Relaxed structures from a DFT study of a Si dangling bond (backed by three N) near the interface of Si3N4 on the polar faces of Al0.25Ga0.75N

They can include metastable forms and reference structures, such as a clean host or a free molecule. Learned potentials proposed many of the starting structures, and made any amorphous part.

A reaction's end (Al20Ga55H23N146OSi50), relaxed in r2SCAN:
295
Lattice="11.4786 0 0 -0.4415 11.4701 0 -0.3003 -0.2072 23.7841" pbc="T T T"
H 7.261 10.291 -0.001
N 10.193 1.2 0.456
N 0.043 6.622 0.542
N 9.16 4.412 0.678
N 6.984 1.97 0.78
N 3.82 2.694 0.838
N 0.737 3.516 0.83
N 6.083 5.007 0.786
N 2.124 8.888 0.843
N 10.56 9.67 0.816
N 4.307 11.063 0.773
N 1.633 0.405 0.943
N 3.097 5.792 0.919
N 8.312 7.355 0.942
N 5.231 8.046 0.97
N 7.469 10.406 0.983
Ga 8.736 2.489 1.231
Al 0.4 1.669 1.343
Ga 10.148 7.851 1.342
Al 9.248 10.959 1.295
Ga 6.539 0.261 1.412
Ga 3.357 0.871 1.44
Ga 5.679 3.163 1.41
Ga 10.943 4.866 1.396
Ga 1.79 7.038 1.376
Al 0.833 10.177 1.406
Ga 2.57 4.085 1.452
Ga 7.824 5.554 1.464
Al 4.758 6.264 1.456
Ga 6.986 8.624 1.547
Ga 3.893 9.33 1.514
N 8.786 2.508 3.244
N 9.223 10.931 3.219
N 0.355 1.747 3.261
N 10.959 4.838 3.308
N 10.103 7.833 3.298
N 0.856 10.066 3.319
N 6.526 0.195 3.363
N 3.488 0.943 3.384
N 5.656 3.308 3.361
N 2.571 4.049 3.398
N 7.817 5.536 3.381
N 4.814 6.313 3.379
N 1.736 7.101 3.37
N 3.89 9.316 3.435
N 6.95 8.604 3.455
Ga 1.679 0.435 3.915
Ga 10.094 1.233 3.933
Ga 6.996 2.001 3.928
Al 3.037 5.817 3.935
Ga 10.543 9.644 3.926
Ga 3.895 2.743 3.987
Ga 0.799 3.508 3.961
Ga 9.198 4.275 3.952
Al 6.079 5.044 3.98
Ga -0.034 6.599 3.992
Ga 8.331 7.333 3.981
Al 5.212 8.068 4.012
Al 2.131 8.848 3.999
Ga 7.455 10.426 3.966
Ga 4.344 11.136 4.037
N 1.69 0.452 5.888
N 10.095 1.219 5.887
N 6.986 1.948 5.899
N 3.891 2.742 5.928
N 0.772 3.535 5.916
N 9.251 4.291 5.9
N 6.103 5.033 5.862
N 2.994 5.834 5.854
N -0.032 6.549 5.942
N 8.334 7.351 5.915
N 5.189 8.12 5.892
N 2.159 8.843 5.899
N 10.533 9.645 5.878
N 7.42 10.448 5.918
N 4.368 11.122 5.987
Al 6.546 0.205 6.531
Ga 8.76 2.49 6.511
Ga 5.666 3.248 6.533
Ga 2.566 4.041 6.525
Al 10.981 4.793 6.521
Ga 7.871 5.548 6.497
Ga 4.772 6.311 6.52
Al 1.718 7.087 6.495
Ga 10.112 7.866 6.531
Ga 6.975 8.636 6.503
Al 3.891 9.357 6.522
Ga 0.828 10.138 6.549
Ga 9.209 10.909 6.54
Ga 3.45 0.955 6.562
Ga 0.382 1.729 6.555
N 6.536 0.209 8.434
N 10.992 4.783 8.416
N 7.826 5.546 8.432
N 1.726 7.088 8.382
N 6.945 8.619 8.446
N 3.921 9.321 8.411
N 3.421 0.994 8.524
N 0.417 1.693 8.526
N 8.757 2.495 8.452
N 5.63 3.276 8.49
N 2.61 3.998 8.484
N 4.827 6.308 8.477
N 10.107 7.904 8.472
N 0.846 10.185 8.521
N 9.212 10.908 8.491
Ga 9.199 4.304 9.027
Al 6.107 5.025 9.05
Ga -0.039 6.595 9.026
Ga 8.315 7.353 9.013
Al 5.222 8.084 9.028
Ga 10.087 1.228 9.108
Ga 6.981 1.991 9.091
Al 3.898 2.748 9.102
Ga 0.841 3.509 9.132
Ga 3.021 5.807 9.09
Ga 2.154 8.851 9.111
Ga 7.428 10.401 9.082
Ga 4.308 11.127 9.064
Al 1.717 0.447 9.168
Ga 10.559 9.686 9.188
N 9.195 4.308 10.949
N 6.129 4.995 10.943
N -0.016 6.636 10.947
N 8.344 7.375 10.921
N 5.212 8.082 10.914
N 3.903 2.758 11.001
N 2.966 5.835 11.036
N 7.431 10.406 11.043
N 4.263 11.043 11.004
N 1.686 0.448 11.093
N 10.069 1.29 11.052
N 7.04 1.976 11.061
N 0.819 3.489 11.131
N 2.181 8.8 11.078
N 10.559 9.749 11.206
Ga 10.968 4.861 11.525
Ga 6.465 0.163 11.586
Al 8.787 2.575 11.577
Ga 5.67 3.224 11.629
Ga 7.861 5.615 11.581
Ga 4.784 6.268 11.555
Ga 10.1 7.895 11.598
Ga 6.984 8.591 11.561
Al 3.929 9.262 11.605
Ga 3.475 0.962 11.71
Al 0.351 1.701 11.653
Al 1.672 7.065 11.674
Ga 2.605 4.051 11.78
Ga 9.131 11.02 11.755
Ga 0.944 10.111 11.866
H 0.224 1.507 13.231
H 3.716 1.119 13.287
N 6.095 0.011 13.417
N 8.943 2.944 13.382
N 6.982 8.28 13.448
N 10.795 5.198 13.451
N 8.076 5.768 13.496
N 5.009 6.109 13.452
N 1.398 7.146 13.545
N 9.995 7.814 13.491
N 4.061 8.691 13.554
N 5.579 3.141 13.723
N 2.955 4.273 13.652
N 9.024 -0.005 13.797
N 1.577 9.826 13.809
H 6.552 3.393 13.936
H -0.015 4.532 13.87
Si 9.149 4.564 13.933
H 4.262 9.625 13.949
Si 8.398 7.413 14.002
Si 5.491 7.617 14.042
Si -0.21 6.838 14.112
Si 4.558 4.655 14.209
H 0.443 2.651 14.292
Si 2.385 8.339 14.313
H 9.323 10.97 14.35
Si 5.61 1.345 14.445
Si 6.959 11.185 14.478
Si 8.842 1.72 14.561
N 0.553 3.387 15.003
N 7.264 1.386 15.14
Si 2.176 3.895 15.114
Si 0.9 10.604 15.1
N 1.531 0.806 15.36
N 10.674 10.651 15.523
N 9.203 4.32 15.602
N 3.376 2.738 15.701
N 8.47 7.858 15.708
N 4.663 0.467 15.765
N 10.097 1.836 15.761
N 5.692 7.654 15.754
N 6.589 10.179 15.78
N 4.713 4.837 15.941
N -0.377 6.792 15.864
Si 10.616 3.457 16.027
N 2.808 8.043 16.003
Si -0.094 0.813 16.122
Si 3.026 1.176 16.132
H 9.042 5.115 16.207
N 1.955 5.251 16.236
Si 7.04 8.592 16.285
Si 9.813 7.589 16.743
Si 4.373 7.927 16.747
N 1.288 10.026 16.742
Si 4.543 3.347 16.834
Si 5.27 10.867 16.773
H 6.436 2.078 16.929
Si 3.445 5.393 17.05
Si 0.508 5.749 16.995
Si -0.363 10.206 17.144
Si 2.51 9.165 17.445
N 4.245 9.577 17.377
N 11.075 4.21 17.468
N 5.705 2.378 17.582
H 6.814 6.073 17.729
N -0.137 0.327 17.85
N 2.59 1.347 17.777
N 10.309 8.921 17.786
N 9.409 6.433 17.933
N 6.853 0.131 18.022
N 3.49 4.002 18.047
N 4.053 6.699 17.951
N 7.099 8.781 17.994
H 2.029 0.611 18.179
N 0.628 6.736 18.433
H 8.719 2.152 18.531
Si 7.945 6.02 18.671
Si 7.382 10.374 18.716
Si 2.679 2.723 18.782
Si 10.057 3.893 18.907
Si 5.915 1.287 19.011
N 9.637 2.216 18.965
N 8.357 4.455 19.228
Si 10.589 6.504 19.207
N 2.106 8.847 19.182
Si 10.362 0.696 19.26
N 8.988 10.682 19.337
Si 10.122 9.305 19.492
Si 6.517 8.148 19.553
Si 4.29 6.286 19.678
N 4.99 -0.07 19.807
N 1.32 3.025 19.828
Si 1.615 7.267 19.792
N 3.839 2.273 19.944
N 10.939 4.976 19.931
N 5.418 4.884 19.996
N 2.578 5.863 20.145
N 7.526 6.909 20.115
N 9.947 7.766 20.147
N 4.908 7.944 20.083
N 6.424 2.485 20.242
N 6.657 9.772 20.161
Si 7.08 4.087 20.297
N 2.143 0.313 20.357
Si 1.725 10.057 20.432
Si 1.133 4.651 20.465
N -0.021 9.894 20.454
Si 3.777 0.722 20.643
Si 4.901 3.342 20.603
Si 4.805 9.738 20.647
Si 1.125 1.589 20.901
N 10.981 0.953 20.985
H -0.383 10.698 20.979
Si 8.747 7.443 21.31
N 0.721 7.371 21.427
H 0.182 8.237 21.385
N 3.154 9.855 21.519
Si 7.311 10.166 21.736
N 8.349 0.361 21.965
N 7.267 4.433 22.053
N 8.395 8.909 22.097
H 7.531 0.917 22.235
N 0.778 4.828 22.181
N 9.54 6.064 22.221
N 5.561 10.165 22.246
N 4.041 0.899 22.33
N 4.499 3.54 22.264
Si 9.795 1.29 22.352
N 1.643 2.28 22.399
N 10.072 3.068 22.367
H 6.134 7.32 22.403
O 4.794 6.088 22.481
Si -0.159 6.246 22.502
H 3.847 5.876 22.551
H 6.675 7.789 22.59
Si 8.915 4.449 22.693
Si 5.656 4.702 22.831
Si 4.061 10.8 22.804
Si 3.394 2.357 22.904
Si 0.351 3.352 22.89
H 1.905 8.665 23.606
H 10.179 9.431 23.575
H 7.976 7.224 23.713
H 4.948 7.848 23.734

A reaction's end (Al20Ga55H23N146OSi50), relaxed in r2SCAN:
295
Lattice="11.4786 0 0 -0.4415 11.4701 0 -0.3003 -0.2072 23.7841" pbc="T T T"
H 7.298 10.281 0.02
N 10.2 1.201 0.473
N 0.051 6.633 0.534
N 9.18 4.407 0.679
N 6.993 1.974 0.781
N 3.838 2.704 0.835
N 0.756 3.52 0.839
N 6.097 5.018 0.777
N 10.567 9.682 0.825
N 4.306 11.066 0.769
N 1.638 0.416 0.945
N 8.318 7.367 0.925
N 2.118 8.901 0.89
N 3.102 5.777 0.998
N 5.277 8.034 0.98
N 7.477 10.416 1.004
Ga 8.743 2.496 1.243
Ga 10.151 7.857 1.335
Al 9.254 10.968 1.314
Ga 6.542 0.267 1.417
Ga 3.364 0.883 1.437
Al 0.407 1.678 1.354
Ga 5.693 3.182 1.403
Ga 10.958 4.872 1.4
Ga 1.802 7.044 1.389
Al 0.84 10.191 1.429
Ga 2.581 4.072 1.481
Ga 7.842 5.571 1.451
Al 4.769 6.263 1.473
Ga 3.912 9.312 1.506
Ga 7.005 8.627 1.562
N 9.231 10.936 3.233
N 0.36 1.752 3.271
N 8.793 2.512 3.251
N 10.969 4.843 3.312
N 10.109 7.839 3.295
N 0.861 10.079 3.337
N 6.531 0.2 3.367
N 3.495 0.947 3.384
N 5.665 3.314 3.361
N 2.577 4.039 3.423
N 7.83 5.543 3.373
N 4.829 6.317 3.394
N 1.738 7.106 3.386
N 3.902 9.318 3.435
N 6.961 8.611 3.47
Ga 1.687 0.445 3.925
Ga 10.1 1.239 3.942
Ga 7.001 2.006 3.931
Al 3.045 5.819 3.928
Ga 10.549 9.648 3.935
Ga 3.908 2.743 3.996
Ga 0.804 3.512 3.974
Ga 9.206 4.282 3.952
Al 6.092 5.049 3.982
Ga -0.029 6.605 3.997
Ga 8.34 7.338 3.984
Al 5.222 8.073 4.019
Al 2.14 8.854 4.001
Ga 7.46 10.432 3.974
Ga 4.348 11.137 4.037
N 1.696 0.459 5.897
N 10.1 1.224 5.895
N 6.991 1.953 5.903
N 3.899 2.745 5.937
N 0.775 3.54 5.927
N 9.256 4.295 5.902
N 6.112 5.036 5.866
N 3 5.838 5.855
N -0.03 6.554 5.947
N 8.341 7.355 5.919
N 5.195 8.125 5.899
N 2.165 8.85 5.903
N 10.537 9.649 5.886
N 7.425 10.454 5.926
N 4.372 11.127 5.989
Al 6.55 0.21 6.534
Ga 8.764 2.495 6.514
Ga 5.673 3.253 6.538
Ga 2.572 4.046 6.525
Al 10.984 4.798 6.526
Ga 7.877 5.553 6.501
Ga 4.777 6.315 6.518
Al 1.724 7.091 6.493
Ga 10.117 7.871 6.536
Ga 6.98 8.64 6.505
Al 3.896 9.362 6.524
Ga 9.213 10.914 6.545
Ga 3.456 0.959 6.567
Ga 0.386 1.734 6.562
Ga 0.834 10.143 6.551
N 6.538 0.214 8.438
N 10.993 4.788 8.421
N 7.829 5.551 8.435
N 1.727 7.094 8.383
N 6.947 8.624 8.449
N 3.923 9.327 8.415
N 3.423 0.999 8.529
N 0.419 1.698 8.533
N 8.759 2.5 8.456
N 5.633 3.281 8.495
N 2.612 4.003 8.487
N 4.829 6.312 8.478
N 10.108 7.909 8.476
N 0.848 10.191 8.525
N 9.214 10.913 8.496
Ga 9.2 4.309 9.03
Ga -0.037 6.601 9.027
Ga 8.316 7.358 9.014
Al 5.223 8.088 9.027
Ga 10.088 1.234 9.112
Ga 6.982 1.996 9.094
Al 3.9 2.754 9.104
Ga 0.843 3.515 9.134
Al 6.108 5.03 9.05
Ga 3.022 5.812 9.089
Ga 2.155 8.855 9.111
Ga 7.429 10.406 9.083
Ga 4.31 11.132 9.065
Al 1.719 0.452 9.172
Ga 10.561 9.692 9.19
N 6.128 5.001 10.944
N -0.018 6.642 10.949
N 8.342 7.381 10.922
N 5.21 8.087 10.914
N 3.902 2.764 11.004
N 9.193 4.312 10.952
N 2.964 5.841 11.036
N 7.431 10.411 11.045
N 4.261 11.049 11.006
N 1.688 0.455 11.098
N 10.068 1.295 11.056
N 7.039 1.98 11.065
N 0.817 3.494 11.134
N 2.179 8.806 11.079
N 10.558 9.755 11.208
Ga 10.966 4.866 11.525
Ga 6.464 0.166 11.586
Al 8.786 2.579 11.578
Ga 5.67 3.231 11.629
Ga 7.859 5.621 11.579
Ga 4.782 6.273 11.552
Ga 10.097 7.901 11.597
Ga 6.982 8.596 11.559
Al 3.927 9.267 11.603
Ga 3.478 0.969 11.711
Al 0.351 1.707 11.656
Al 1.669 7.07 11.673
Ga 2.602 4.058 11.779
Ga 9.13 11.025 11.755
Ga 0.942 10.117 11.865
H 0.224 1.509 13.233
H 3.737 1.132 13.292
N 6.087 0.008 13.416
N 8.939 2.948 13.384
N 6.974 8.286 13.446
N 10.788 5.204 13.45
N 8.069 5.774 13.495
N 5.001 6.114 13.45
N 1.389 7.155 13.545
N 9.987 7.822 13.49
N 4.054 8.697 13.553
N 5.57 3.147 13.724
N 2.946 4.279 13.653
N 9.016 0 13.8
N 1.571 9.836 13.81
H 6.542 3.397 13.943
H -0.022 4.538 13.87
Si 9.142 4.569 13.931
H 4.258 9.632 13.945
Si 8.39 7.419 13.999
Si 5.484 7.622 14.038
Si -0.22 6.845 14.109
Si 4.549 4.66 14.206
H 0.434 2.652 14.287
Si 2.378 8.348 14.309
Si 5.592 1.345 14.436
H 9.315 10.975 14.352
Si 6.95 11.189 14.478
Si 8.831 1.724 14.562
N 0.543 3.389 14.999
N 7.25 1.389 15.137
Si 2.164 3.9 15.113
Si 0.89 10.611 15.101
N 1.52 0.812 15.372
N 10.664 10.654 15.525
N 9.193 4.323 15.599
N 3.363 2.744 15.704
N 8.459 7.863 15.706
N 4.65 0.469 15.765
N 10.085 1.838 15.768
N 5.685 7.659 15.751
N 6.581 10.182 15.781
N 4.7 4.844 15.938
N -0.394 6.794 15.861
Si 10.606 3.459 16.021
N 2.801 8.051 15.999
Si -0.106 0.814 16.13
Si 3.017 1.183 16.14
H 9.034 5.117 16.205
N 1.939 5.256 16.238
Si 7.032 8.596 16.286
Si 9.797 7.588 16.742
Si 4.366 7.934 16.741
N 1.278 10.029 16.741
Si 4.531 3.354 16.832
Si 5.262 10.87 16.768
H 6.415 2.075 16.908
Si 3.432 5.4 17.044
Si 0.485 5.751 16.991
Si -0.372 10.204 17.144
Si 2.504 9.171 17.436
N 4.239 9.582 17.377
N 11.064 4.211 17.462
N 5.694 2.377 17.57
H 6.796 6.053 17.688
N 2.591 1.359 17.789
N 10.294 8.921 17.785
N -0.148 0.321 17.856
N 9.385 6.438 17.934
N 4.042 6.707 17.942
N 6.853 0.131 18.02
N 3.484 4.013 18.048
N 7.09 8.779 17.998
H 2.023 0.627 18.188
N 0.587 6.745 18.426
H 8.749 2.135 18.483
Si 7.914 5.995 18.643
Si 7.375 10.372 18.721
Si 2.659 2.744 18.788
Si 10.05 3.889 18.899
Si 5.921 1.291 18.994
N 9.635 2.208 18.977
N 8.344 4.431 19.186
Si 10.55 6.516 19.219
N 2.093 8.852 19.171
Si 10.361 0.691 19.273
N 8.976 10.68 19.354
Si 10.1 9.302 19.485
Si 6.503 8.138 19.558
Si 4.277 6.294 19.661
N 4.973 -0.039 19.793
N 1.276 3.033 19.811
Si 1.583 7.27 19.759
N 10.912 4.982 19.928
N 3.784 2.33 19.994
N 5.419 4.918 20.014
N 2.552 5.87 20.118
N 7.488 6.868 20.096
N 4.892 7.95 20.085
N 6.383 2.486 20.22
N 9.883 7.779 20.161
N 6.641 9.771 20.161
Si 7.11 4.044 20.294
N 2.139 0.329 20.357
N -0.034 9.895 20.437
Si 1.706 10.077 20.409
Si 1.103 4.656 20.457
Si 3.77 0.763 20.642
Si 4.884 3.39 20.61
Si 4.796 9.769 20.626
Si 1.123 1.605 20.905
N 10.986 0.94 20.995
H -0.395 10.702 20.963
Si 8.684 7.382 21.319
H 0.142 8.235 21.345
N 0.676 7.367 21.381
N 3.134 9.881 21.501
Si 7.259 10.108 21.765
N 8.367 0.295 22.012
N 7.363 4.294 22.032
H 3.203 8.063 22.013
N 0.78 4.843 22.179
N 9.539 6.035 22.214
N 8.202 8.759 22.169
N 5.526 10.164 22.24
N 4.069 0.943 22.323
N 4.511 3.661 22.273
H 2.909 6.559 22.336
H 7.566 0.836 22.362
Si 9.81 1.261 22.375
N 1.672 2.306 22.389
N 10.123 3.042 22.378
H 5.564 6.137 22.393
Si -0.175 6.25 22.496
O 3.393 7.337 22.634
Si 8.964 4.402 22.688
Si 5.789 4.747 22.807
Si 4.052 10.832 22.806
Si 3.428 2.417 22.898
Si 0.379 3.358 22.9
H 10.224 9.454 23.585
H 7.95 7.316 23.699
H 4.927 7.821 23.742
H 1.92 8.632 23.659

A reaction's end (Al20Ga55H23N146OSi50), relaxed in r2SCAN:
295
Lattice="11.4786 0 0 -0.4415 11.4701 0 -0.3003 -0.2072 23.7841" pbc="T T T"
H 7.258 10.295 0
N 10.191 1.204 0.457
N 0.041 6.627 0.543
N 9.158 4.417 0.68
N 6.981 1.974 0.782
N 3.818 2.699 0.84
N 0.735 3.521 0.832
N 6.081 5.011 0.787
N 2.121 8.893 0.845
N 10.558 9.674 0.818
N 4.304 11.068 0.775
N 1.63 0.41 0.945
N 3.094 5.796 0.921
N 8.31 7.359 0.944
N 5.228 8.051 0.972
N 7.467 10.411 0.984
Ga 8.734 2.493 1.232
Al 0.398 1.674 1.344
Ga 10.146 7.856 1.343
Al 9.245 10.964 1.297
Ga 6.536 0.265 1.413
Ga 3.355 0.876 1.442
Ga 5.677 3.168 1.412
Ga 10.94 4.871 1.398
Ga 1.788 7.043 1.378
Al 0.83 10.181 1.408
Ga 2.567 4.09 1.454
Ga 7.822 5.559 1.466
Al 4.756 6.268 1.457
Ga 6.984 8.628 1.549
Ga 3.89 9.334 1.516
N 8.784 2.512 3.245
N 9.221 10.935 3.221
N 0.352 1.751 3.263
N 10.957 4.842 3.31
N 10.101 7.838 3.3
N 0.854 10.07 3.321
N 6.523 0.199 3.365
N 3.485 0.947 3.386
N 5.653 3.312 3.363
N 2.568 4.053 3.4
N 7.814 5.54 3.382
N 4.811 6.317 3.38
N 1.734 7.105 3.372
N 3.887 9.32 3.437
N 6.947 8.608 3.456
Ga 1.676 0.44 3.917
Ga 10.091 1.238 3.935
Ga 6.994 2.005 3.93
Al 3.034 5.822 3.936
Ga 10.54 9.648 3.928
Ga 3.892 2.747 3.989
Ga 0.797 3.513 3.963
Ga 9.196 4.28 3.954
Al 6.076 5.048 3.981
Ga -0.036 6.603 3.994
Ga 8.329 7.338 3.983
Al 5.21 8.072 4.014
Al 2.129 8.852 4.001
Ga 7.452 10.431 3.967
Ga 4.341 11.141 4.039
N 1.688 0.456 5.89
N 10.092 1.224 5.889
N 6.984 1.953 5.9
N 3.889 2.746 5.93
N 0.77 3.54 5.918
N 9.248 4.295 5.902
N 6.1 5.037 5.864
N 2.992 5.838 5.856
N -0.035 6.554 5.943
N 8.332 7.355 5.917
N 5.187 8.124 5.894
N 2.157 8.847 5.901
N 10.53 9.649 5.88
N 7.418 10.453 5.92
N 4.366 11.127 5.988
Al 6.544 0.209 6.533
Ga 8.757 2.494 6.512
Ga 5.664 3.253 6.535
Ga 2.563 4.045 6.527
Al 10.978 4.797 6.523
Ga 7.869 5.552 6.499
Ga 4.769 6.316 6.521
Al 1.716 7.091 6.497
Ga 10.11 7.871 6.532
Ga 6.972 8.64 6.504
Al 3.889 9.361 6.524
Ga 9.206 10.913 6.542
Ga 3.447 0.959 6.564
Ga 0.379 1.734 6.556
Ga 0.825 10.142 6.55
N 6.534 0.213 8.436
N 10.989 4.787 8.418
N 7.824 5.55 8.434
N 1.723 7.093 8.384
N 6.942 8.623 8.448
N 3.919 9.326 8.413
N 3.418 0.998 8.526
N 0.414 1.697 8.527
N 8.755 2.499 8.454
N 5.628 3.28 8.492
N 2.608 4.003 8.486
N 4.824 6.312 8.478
N 10.104 7.908 8.473
N 0.843 10.189 8.523
N 9.209 10.912 8.493
Ga 9.197 4.309 9.029
Ga -0.042 6.6 9.028
Ga 8.312 7.357 9.014
Al 5.219 8.088 9.03
Ga 10.085 1.233 9.11
Ga 6.978 1.995 9.093
Al 3.895 2.753 9.104
Ga 0.838 3.513 9.134
Al 6.104 5.029 9.051
Ga 3.018 5.811 9.092
Ga 2.151 8.855 9.113
Ga 7.425 10.406 9.084
Ga 4.306 11.131 9.065
Al 1.714 0.451 9.17
Ga 10.556 9.691 9.19
N 6.127 5 10.944
N -0.018 6.641 10.949
N 8.342 7.38 10.923
N 5.209 8.086 10.916
N 3.901 2.762 11.002
N 9.193 4.312 10.951
N 2.964 5.84 11.037
N 7.429 10.41 11.045
N 4.26 11.048 11.005
N 1.684 0.453 11.095
N 10.066 1.295 11.053
N 7.038 1.98 11.063
N 0.816 3.493 11.133
N 2.178 8.804 11.08
N 10.556 9.754 11.208
Ga 10.965 4.865 11.527
Ga 6.462 0.167 11.588
Al 8.784 2.579 11.578
Ga 5.668 3.228 11.631
Ga 7.859 5.619 11.582
Ga 4.782 6.272 11.556
Ga 10.097 7.899 11.6
Ga 6.982 8.596 11.562
Al 3.927 9.267 11.607
Ga 3.473 0.967 11.712
Al 0.349 1.706 11.655
Al 1.669 7.069 11.675
Ga 2.603 4.056 11.782
Ga 9.129 11.025 11.757
Ga 0.942 10.115 11.867
H 0.221 1.511 13.232
H 3.715 1.124 13.288
N 6.092 0.015 13.419
N 8.941 2.949 13.384
N 6.979 8.284 13.45
N 10.793 5.202 13.453
N 8.074 5.773 13.497
N 5.006 6.113 13.453
N 1.395 7.151 13.546
N 9.993 7.819 13.493
N 4.058 8.695 13.556
N 5.576 3.146 13.724
N 2.953 4.277 13.654
N 9.022 -0.001 13.799
N 1.574 9.83 13.811
H 6.549 3.398 13.938
H -0.017 4.536 13.872
Si 9.146 4.568 13.935
Si 8.396 7.418 14.004
Si 5.489 7.621 14.043
H 4.26 9.63 13.95
Si -0.213 6.843 14.113
Si 4.555 4.659 14.21
H 0.44 2.656 14.293
Si 2.383 8.343 14.315
Si 5.607 1.35 14.446
H 9.321 10.975 14.352
Si 6.956 11.189 14.479
Si 8.839 1.725 14.562
N 0.551 3.391 15.005
N 7.261 1.39 15.141
Si 2.174 3.9 15.116
Si 0.897 10.608 15.102
N 1.529 0.811 15.361
N 10.671 10.656 15.525
N 9.2 4.324 15.604
N 3.373 2.742 15.703
N 8.467 7.862 15.71
N 4.66 0.472 15.767
N 10.095 1.841 15.763
N 5.69 7.659 15.755
N 6.586 10.184 15.782
N 4.71 4.842 15.942
N -0.38 6.796 15.866
Si 10.614 3.461 16.029
N 2.806 8.047 16.005
Si -0.096 0.817 16.124
Si 3.024 1.181 16.133
H 9.04 5.119 16.209
N 1.953 5.255 16.238
Si 7.038 8.597 16.287
Si 9.81 7.593 16.745
Si 4.371 7.931 16.749
N 1.286 10.031 16.744
Si 4.541 3.351 16.836
Si 5.268 10.872 16.775
H 6.433 2.082 16.931
Si 0.506 5.753 16.997
Si 3.443 5.397 17.051
Si -0.365 10.21 17.145
Si 2.507 9.17 17.446
N 4.243 9.582 17.378
N 11.073 4.214 17.47
N 5.703 2.382 17.583
H 6.812 6.078 17.732
N 2.587 1.352 17.778
N 10.306 8.925 17.788
N -0.14 0.331 17.852
N 9.407 6.437 17.935
N 6.851 0.136 18.024
N 3.488 4.006 18.049
N 4.051 6.703 17.953
N 7.097 8.785 17.996
H 2.025 0.616 18.18
N 0.626 6.741 18.435
H 8.718 2.156 18.529
Si 7.943 6.024 18.673
Si 7.38 10.379 18.718
Si 2.677 2.728 18.784
Si 10.054 3.898 18.909
Si 5.913 1.292 19.012
N 9.634 2.22 18.966
N 8.355 4.459 19.23
Si 10.586 6.509 19.209
N 2.103 8.851 19.184
Si 10.359 0.701 19.262
N 8.985 10.687 19.339
Si 10.12 9.31 19.494
Si 6.515 8.153 19.555
Si 4.288 6.29 19.68
N 4.988 -0.066 19.809
N 1.318 3.029 19.83
Si 1.613 7.271 19.794
N 3.838 2.277 19.945
N 10.937 4.98 19.933
N 5.415 4.889 19.998
N 2.575 5.868 20.147
N 7.524 6.914 20.117
N 9.945 7.771 20.148
N 4.906 7.948 20.085
N 6.422 2.489 20.244
N 6.655 9.777 20.163
Si 7.078 4.091 20.299
N 2.14 0.317 20.358
Si 1.722 10.061 20.434
Si 1.131 4.655 20.467
N -0.024 9.899 20.455
Si 3.774 0.726 20.645
Si 4.899 3.346 20.605
Si 4.803 9.743 20.648
Si 1.123 1.593 20.903
N 10.979 0.958 20.986
H -0.386 10.702 20.981
Si 8.745 7.448 21.312
N 0.719 7.375 21.429
H 0.18 8.242 21.387
N 3.152 9.86 21.521
Si 7.309 10.17 21.738
N 8.347 0.366 21.967
N 7.264 4.437 22.055
N 8.392 8.914 22.099
H 7.529 0.922 22.236
N 0.776 4.833 22.183
N 9.538 6.068 22.223
N 5.559 10.17 22.248
N 4.039 0.903 22.331
N 4.497 3.545 22.265
Si 9.793 1.295 22.354
N 1.641 2.284 22.401
N 10.07 3.072 22.369
H 6.127 7.329 22.4
H 3.844 5.88 22.549
O 4.791 6.093 22.483
Si -0.161 6.25 22.504
H 6.669 7.793 22.594
Si 8.913 4.454 22.695
Si 5.654 4.707 22.833
Si 4.058 10.804 22.806
Si 3.392 2.361 22.906
Si 0.349 3.357 22.892
H 1.902 8.669 23.608
H 10.177 9.435 23.577
H 7.974 7.229 23.714
H 4.946 7.853 23.736
